crystal, space group, case, method, remark, specific surface energy [J/m²]
NbWGe2Si2 (010) surface, #38, 7.0 Å film, MACE-MPA-0 (machine-learned potential), -, 1.55
orthorhombic MgGeN2 (100) surface, #33, 5.5 Å film, LDA, -, 1.82
GaAlO3, R3c, "(11-20) surface, 4.9 Å film", vdW-DF, doubtful: it includes the strain energy of another functional's geometry, 1.65
β-SbO2 (001) surface, -, 11.7 Å film, MACE-MPA-0 (machine-learned potential), -, 1.19